A Zn atom (bonded to 5 O; to 4 O without the defect; 2.68 Å from the defect) at an O vacancy (charge +2; the missing O was bonded to 2 In and 2 Zn; nearest metals Zn at 2.2 Å, In at 2.5 Å, In at 2.6 Å, Zn at 2.7 Å and Zn at 3.1 Å) in amorphous ternary oxide containing indium and zinc in a mole ratio of 1 to 2 was studied in r2SCAN (remark: not checked against measurements; a learned potential made the glass; without the cell's charged background, about 0.2 eV higher per unit of positive charge; with the core hole its sign may differ), where its Zn 1s binding energy shift in the initial-state approximation, relative to the Zn mean in the pristine film equals 0.04 eV and its Zn 1s binding energy shift in the initial-state approximation, relative to the same atom without the defect equals 0.34 eV. Within r2SCAN, a Zn atom (bonded to 5 O; 3.65 Å from the defect) at an O vacancy (charge +2; the missing O was bonded to 4 In; nearest metals In at 2.3 Å, In at 2.4 Å, In at 2.5 Å, In at 2.6 Å and Ga at 3.5 Å) in amorphous In-Ga-Zn oxide (In:Ga:Zn = 3:1:2) (remark: not checked against measurements; a learned potential made the glass; without the cell's charged background, about 0.2 eV higher per unit of positive charge; with the core hole its sign may differ) is found to have a Zn 1s binding energy shift in the initial-state approximation, relative to the Zn mean in the pristine film of -0.17 eV and a Zn 1s binding energy shift in the initial-state approximation, relative to the same atom without the defect of -0.01 eV. Within r2SCAN, a Zn atom (neighbours O at 1.93, 2.02 and 2.05 Å; H at 1.59 Å; nearest metal In at 2.82 Å; 1.59 Å from the defect) at an O vacancy holding two H (charge 0; as two H on metals; the missing O was bonded to 1 Ga and 3 Zn; nearest metals Zn at 1.9 Å, Zn at 2.0 Å, Zn at 2.5 Å, Ga at 3.2 Å and Zn at 3.3 Å) in amorphous 2:1:3 indium-gallium-zinc oxide (remark: not checked against measurements; a learned potential made the glass; with the core hole its sign may differ) is found to have a Zn 1s binding energy shift in the initial-state approximation, relative to the Zn mean in the pristine film of 0.38 eV and a Zn 1s binding energy shift in the initial-state approximation, relative to the same atom without the defect of 0.63 eV. Within r2SCAN, a Zn atom (bonded to 4 O; 3.82 Å from the defect) at an O vacancy (charge +2; the missing O was bonded to 1 In and 3 Zn; nearest metals Zn at 2.3 Å, Zn at 2.3 Å, Zn at 2.5 Å, In at 2.5 Å and Zn at 3.1 Å) in amorphous In-Zn oxide (In:Zn = 1:3) (remark: not checked against measurements; a learned potential made the glass; includes a lasting rearrangement of the glass; without the cell's charged background, about 0.2 eV higher per unit of positive charge; with the core hole its sign may differ) is found to have a Zn 1s binding energy shift in the initial-state approximation, relative to the Zn mean in the pristine film of 0.22 eV and a Zn 1s binding energy shift in the initial-state approximation, relative to the same atom without the defect of 0.29 eV. A Zn atom (neighbours O at 1.91, 1.93, 1.96 and 2.18 Å; nearest metal Zn at 2.93 Å) in amorphous ternary oxide containing indium and zinc in a mole ratio of 2 to 1 (defect-free, quenched sample 5) was studied in r2SCAN (remark: not checked against measurements; a learned potential made the glass), where its Zn 1s binding energy shift in the initial-state approximation, relative to the Zn mean in the pristine film equals -0.06 eV. A Zn atom (neighbours O at 1.96, 1.97 and 1.97 Å; H at 1.63 Å; nearest metal Zn at 2.86 Å; 1.63 Å from the defect) at interstitial H (charge -1; as H on metal; nearest metals Zn at 1.6 Å, In at 1.9 Å, Zn at 2.2 Å, Zn at 3.1 Å and In at 3.2 Å) in amorphous ternary oxide containing indium and zinc in a mole ratio of 1 to 5 was studied in r2SCAN (remark: not checked against measurements; a learned potential made the glass; usually not the lowest form at this charge; includes a lasting rearrangement of the glass; without the cell's charged background, about 0.2 eV higher per unit of positive charge; with the core hole its sign may differ), where its Zn 1s binding energy shift in the initial-state approximation, relative to the Zn mean in the pristine film equals 0.76 eV and its Zn 1s binding energy shift in the initial-state approximation, relative to the same atom without the defect equals 0.55 eV. Within r2SCAN, a Zn atom (bonded to 4 O; to 5 O without the defect; 3.87 Å from the defect) at an O vacancy holding one H (charge +1; as H on metal; the missing O was bonded to 2 In and 2 Zn; nearest metals Zn at 2.0 Å, In at 2.1 Å, In at 2.1 Å, Ga at 3.7 Å and Ga at 3.7 Å) in amorphous 5:1:6 indium-gallium-zinc oxide (remark: not checked against measurements; a learned potential made the glass; includes a lasting rearrangement of the glass; without the cell's charged background, about 0.2 eV higher per unit of positive charge; with the core hole its sign may differ) is found to have a Zn 1s binding energy shift in the initial-state approximation, relative to the Zn mean in the pristine film of 0.09 eV and a Zn 1s binding energy shift in the initial-state approximation, relative to the same atom without the defect of 0.06 eV. Within r2SCAN, a Zn atom (bonded to 4 O; 3.70 Å from the defect) at an O vacancy (charge +2; the missing O was bonded to 1 Ga and 2 Zn; nearest metals Zn at 2.2 Å, Ga at 2.7 Å, Zn at 2.8 Å, Zn at 3.0 Å and Ga at 3.5 Å) in amorphous InGaZnO$_{4}$ quenched at 3 K/ps (remark: not checked against measurements; a learned potential made the glass; includes a lasting rearrangement of the glass; without the cell's charged background, about 0.2 eV higher per unit of positive charge; with the core hole its sign may differ) is found to have a Zn 1s binding energy shift in the initial-state approximation, relative to the Zn mean in the pristine film of 0.28 eV and a Zn 1s binding energy shift in the initial-state approximation, relative to the same atom without the defect of 0.28 eV. Within r2SCAN, a Zn atom (bonded to 4 O; 2.78 Å from the defect) at interstitial H (charge -1; as a hydroxyl; nearest metals Zn at 2.5 Å, In at 2.6 Å, In at 2.8 Å, Zn at 2.8 Å and In at 3.5 Å) in amorphous ternary oxide containing indium and zinc in a mole ratio of 1 to 1 (remark: not checked against measurements; a learned potential made the glass; it may ionize in a larger cell; metals trap two of the electrons, and in HSE06 such forms are almost never as stable as charge +1; includes a lasting rearrangement of the glass; without the cell's charged background, about 0.2 eV higher per unit of positive charge; with the core hole its sign may differ) is found to have a Zn 1s binding energy shift in the initial-state approximation, relative to the Zn mean in the pristine film of -0.10 eV and a Zn 1s binding energy shift in the initial-state approximation, relative to the same atom without the defect of 0.13 eV. Within r2SCAN, a Zn atom (neighbours O at 1.92, 1.94 and 2.27 Å; H at 1.58 Å; nearest metal Zn at 2.73 Å; 1.58 Å from the defect) at interstitial H (charge -1; as H on metal; nearest metals Zn at 1.6 Å, Zn at 2.0 Å, Zn at 2.7 Å, Zn at 2.9 Å and Zn at 3.0 Å) in amorphous ternary oxide containing gallium and zinc in a mole ratio of 1 to 2 (remark: not checked against measurements; a learned potential made the glass; usually not the lowest form at this charge; includes a lasting rearrangement of the glass; without the cell's charged background, about 0.2 eV higher per unit of positive charge; with the core hole its sign may differ) is found to have a Zn 1s binding energy shift in the initial-state approximation, relative to the Zn mean in the pristine film of 0.82 eV and a Zn 1s binding energy shift in the initial-state approximation, relative to the same atom without the defect of 0.78 eV. A Zn atom (bonded to 4 O; 2.38 Å from the defect) at interstitial H (charge -1; as a hydroxyl; nearest metals Zn at 2.4 Å, Zn at 2.4 Å, Zn at 2.4 Å, Ga at 2.6 Å and In at 2.7 Å) in amorphous 1:3:2 indium-gallium-zinc oxide was studied in r2SCAN (remark: not checked against measurements; a learned potential made the glass; metals trap two of the electrons, and in HSE06 such forms are almost never as stable as charge +1; includes a lasting rearrangement of the glass; without the cell's charged background, about 0.2 eV higher per unit of positive charge; with the core hole its sign may differ), where its Zn 1s binding energy shift in the initial-state approximation, relative to the Zn mean in the pristine film equals 0.03 eV and its Zn 1s binding energy shift in the initial-state approximation, relative to the same atom without the defect equals 0.02 eV.